Simulation summary

compound & space group & case & functional & remark & result \\
\hline
VO2(R) & - & Ti_V center, 1 in 8 & DFT-r2SCAN & - & density of states within about 0.4 eV of the Fermi level 0.392 states/eV per atom; spin polarisation near the Fermi level 99.54 %; net spin moment of the cell 7 μB; largest spin moment on one atom 1.149 μB \\
SnGe2C & P-6m2 & V_C^0 center, 32-atom cell, from the pure elements & MACE-MPA-0 (machine-learned potential) & - & defect formation energy -1.06 eV \\
Sc3RuGa2Al3 & P-62m & - & DFT-r2SCAN & - & density of states within about 0.2 eV of the Fermi level 0.504 states/eV per atom \\
(001)-oriented SrCuSn2 surface & Cmcm & 9.0 Å film & DFT-r2SCAN & - & density of states within about 0.2 eV of the Fermi level 0.462 states/eV per atom \\
(010)-oriented ordered NaCl0.8Br0.2 surface & C2/m & 4.0 Å film & PBEsol+D3(BJ) & - & ionization potential 6.38 eV \\
(110)-oriented HfTi4C2N3 surface & I4mm & 6.5 Å film & DFT-PBEsol & - & calculated band gap 0.00 eV \\
Ti3MoRuCo & P4mm & V_Ti^0 center (next to 4 Co, 4 Ru and 6 Ti), 24-atom cell & WC & - & density of states within about 0.4 eV of the Fermi level 0.907 states/eV per atom; spin polarisation near the Fermi level -1.28 %; net spin moment of the cell 0.996 μB; largest spin moment on one atom 0.362 μB \\
(100)-oriented MgAg2GeTe4 surface & I-42m & 6.3 Å film & DFT-HSE06 & - & calculated band gap 2.18 eV \\
NaAlP2S6 & Fdd2 & neutral S vacancy (site 2 of 3), 40-atom cell, from the pure elements & PET-OMat-S (machine-learned potential) & - & defect formation energy 1.28 eV \\
Sr2IrZn & R3m & (11-20) surface, 6.5 Å film & vdW-DF & - & density of states within about 0.2 eV of the Fermi level 0.679 states/eV per atom \\
(110)-oriented AgCuAl3 surface & I4mm & 7.9 Å film & PBEsol+D3(BJ) & - & work function 4.41 eV \\
ordered Hf0.8Zr0.2Se2 & C2/m & V_Hf^0 center (site 2 of 2), 45-atom cell, from the pure elements & DFT (LDA) & doubtful: it includes the strain energy of another functional's geometry & defect formation energy 6.83 eV \\